{"formula": "C4H2N3O4Rb", "sg": "P21/c", "xc": "r2SCAN+rVV10", "electron effective mass m* [m₀]": 4.00}
{"formula": "LaN₃O₃SrTa₂", "sg": "P1", "xc": "r²SCAN", "mean atomic volume [Å³/atom]": 13}
{"formula": "Au₈SrZn₄", "sg": "I4/mmm", "xc": "r²SCAN", "electric field gradient V_zz at Sr [×10²¹ V/m²]": 1.59, "EFG asymmetry parameter η at the Sr site": 0.00, "absolute value of the nuclear quadrupole coupling constant of strontium [MHz]": 11.7, "highest pure quadrupole resonance frequency of strontium [MHz]": 1.96, "electric field gradient V_zz at Zn [×10²¹ V/m²]": 3.24, "EFG asymmetry parameter η at the Zn site": 0.63}
{"formula": "CuPdPt₂", "sg": "R3̄m", "xc": "r²SCAN", "ρλ along the worst axis [×10⁻¹⁶ Ω m²]": 11.9, "charge-current spin polarization P_j [%]": -3}
{"formula": "Ge₆NiY₂", "sg": "Cmmm", "xc": "r²SCAN", "ΔE_f [eV per atom]": -0.5}
{"formula": "AgCa₂In₈", "sg": "P4/mmm", "xc": "r²SCAN", "plasma energy [eV]": 5.95, "rms band velocity at the Fermi level [×10⁵ m/s]": 9.06, "interconnect figure of merit ρλ [×10⁻¹⁶ Ω m²]": 13.3, "lowest free-carrier plasma energy [eV]": 5.27, "plasma frequency along the direction where it is highest [eV]": 6.26, "product of resistivity and electron mean free path along the most favourable axis [×10⁻¹⁶ Ω m²]": 12.5}
{"formula": "GaNi₅P₂", "sg": "Immm", "xc": "r²SCAN", "avg. Bader charge (Ni) [e]": 0.04, "avg. Bader charge (Ga) [e]": 0.38, "avg. Bader charge (P) [e]": -0.29}
{"formula": "Co₃MnTi₂", "sg": "Cmmm", "xc": "r²SCAN", "remark": "metallic, and in good metals electrons carry most of the heat", "Pugh ratio (K/G)": 1.63, "speed of longitudinal sound waves [km/s]": 6.51, "transverse acoustic velocity [km/s]": 3.79, "average sound velocity [km/s]": 4.20, "T_D [K]": 535, "κ_min [W m⁻¹ K⁻¹]": 1.4}
{"formula": "GaPV₆", "sg": "Pm3̄", "xc": "r²SCAN", "net spin moment [μ_B/atom]": 0.1}
{"formula": "Ti4RhIn3", "sg": "P4/mmm", "xc": "r²SCAN", "electric field gradient V_zz at Rh [×10²¹ V/m²]": 1.00, "EFG asymmetry parameter η at the Rh site": 0.00}
{"formula": "C14H18CdO12S2", "sg": "P-1", "xc": "r2SCAN+rVV10", "Pugh ratio (K/G)": 2.71, "speed of longitudinal sound waves [km/s]": 4.27, "transverse acoustic velocity [km/s]": 2.12, "average sound velocity [km/s]": 2.38, "T_D [K]": 337, "κ_min [W m⁻¹ K⁻¹]": 1.1}
{"formula": "Hf₂MoPt", "sg": "Fm3̄m", "xc": "r²SCAN", "interband part of Im ε(ω) at a photon energy of 3 eV": 18, "interband part of Im ε(ω) at a photon energy of 5 eV": 11}